Calculated properties

r²SCAN gives Ti3GaC [No. 59] a DOS(E_F) of 0.48 per eV per atom. r2SCAN+rVV10 shifted to the HSE06 gap gives BaMnGeS4 [No. 43] a long-wavelength index of refraction of 2.19, a high-frequency dielectric constant of 4.77, a real part of the complex refractive index at 589 nm of 2.27, a static electronic birefringence of 0.112, a birefringence (λ = 589 nm) of 0.134 and an Abbe value of 18.